formula	symmetry	method	magnetic moment [Bohr magnetons per atom]
K4EuGe2Se6	C2, no. 5	r2SCAN+rVV10	0.54